Simulation summary

| compound | space group | system | theory | remark | result |
|---|---|---|---|---|---|
| AlZr3Ti5WO20 | P1 | - | DD-r2SCANH with spin-orbit coupling | - | calculated Eg 2.35 eV |
| α-manganese arsenide | P6_3/mmc | - | r2SCAN, harmonic | - | lowest Γ-point optical phonon frequency (r2SCAN, negative if imaginary) 142 cm⁻¹; r2SCAN maximum zone-center phonon frequency without the nonanalytic correction 269 cm⁻¹; ω_min at cell-doubling q-points (r2SCAN, negative if imaginary) 78 cm⁻¹; most negative vibrational frequency with the r2SCAN meta-GGA (0 if all frequencies are real) 0 cm⁻¹; ω_max (r2SCAN) 269 cm⁻¹; ⟨ωph⟩ (r2SCAN) 163 cm⁻¹ |
| barium germanate (BaGeO3) | Cmcm | - | r²SCAN | - | magnetic moment 0.00 μB/atom |
| Cu2WSe4 | I-42m | (001) surface | r2SCAN+rVV10 | - | ionization energy 5.43 eV |
| Fe2P-type Pd2Ge | - | (11-21) surface plane, slab: large | r²SCAN | - | energy of hydrogen adsorption with the regularized-restored SCAN (r²SCAN) functional -0.52 eV; energy of sulfur adsorption with the regularized-restored SCAN (r²SCAN) functional -1.08 eV; r2SCAN-calculated ΔΔE_ads(H − S) 0.55 eV |
| NaY2S3 | P-3m1 | (0001) surface, another cut | PBEsol | - | γ_surf 0.73 J/m2 |
| CsAgZrTe2S | Pnma | (100) surface plane | r2SCAN+rVV10 | may be polar | γ_surf 0.64 J/m2 |
| Si16C15O | Pm | - | r2SCANh | - | density ρ 3.22 g cm⁻³; energy relative to the most stable decomposition products 145 meV per atom |
| La2Zr4Al3C3 | C2/m | (13-2) surface plane | r²SCAN | - | γ_surf 1.47 J/m2 |
| YScN2 | Pna21 | - | r²SCAN | - | magnetic moment 0.00 μB/atom |
| PbBiO2Cl | Cmcm | - | r²SCAN | - | magnetic moment 0.00 μB/atom |
| WNiPd | Pmmn | neutral Ni vacancy | r²SCAN | - | vacancy-induced change in total magnetic moment 0.00 μB |
| B9C2N9 | Pm | - | HSE06 | - | calculated min. direct gap 0.61 eV |
| Lu2BiO3Cl3 | P2_1/m | (001) surface plane | r²SCAN | - | ionization energy 7.80 eV |
| Bi3O4I | P4/mmm | - | r²SCAN | - | ε∞ (r2SCAN) 6.67 |
| Ca6Zn15Sb14 | P3 | no spin | HSEsol | - | average volume per atom 24.8 Å^3/atom |